Simulation summary

PBEsol run on intermetallic Sc3Hf2AlRh6 (#71) (remark: doubtful: the cell and its end members may not have kept one structure) finished: energy of mixing from ScHfRh2 and ScAlRh2 in the Fm-3m structure = 17.15 meV/atom